DFT-PBEsol gives Sr6SnGeO2 [Pmma, no. 51] (Pmma atomic arrangement with 67% mixed pairs) an atomic volume of 25.8 Å³/atom.
DFT-PBEsol gives TaNbCN [P63mc] (+1.6% biaxial strain in the (0001) plane, other dimensions held) an electronic DOS in a window of about ±0.2 eV centered on the Fermi energy of 0.306 states/eV per atom, a strain-induced change in total energy of 11.87 meV atom⁻¹ and a ⟨σ_∥⟩ (tension positive) of 10.67 GPa.